Simulation summary

At the r2SCAN meta-GGA level, MoAl4 in I4/m shows a lattice parameter along the a axis of 6.558 angstrom, a cell length c of 3.505 angstrom, a ρ of 4.491 g/cm3 and a mean nearest-neighbour (NN) spacing of 2.662 angstrom. As measured, MoAl4 (Cm) has a density of 4.287 g/cm³ (X-ray).

At the DFT (PBEsol) level, TiNbAlC in P-6m2 shows an average volume per atom of 14.0 Å^3/atom.

At the SevenNet-0 (machine-learned potential) level, RbLi3Ga4H4 in Pm (remark: doubtful: it relaxed to a cell whose proportions differ from the given one's by over 8%) shows a frequency of the lowest Γ-point optical mode (negative values denote imaginary frequencies) of -160.2 1/cm.

At the DFT-LDA level, Pb5Se2I6 in C2/m (remark: doubtful: it includes the strain energy of another functional's geometry) shows a formation energy from the elements of -0.89 eV per atom.